First-principles data

- Mg2Pd3Bi2 (R3m, rhombohedral): r2SCAN DOS at EF with SOC 0.39 per eV per atom
- Zr6Sn2O (P4/mnc): r2SCAN DOS at EF with SOC 0.54 per eV per atom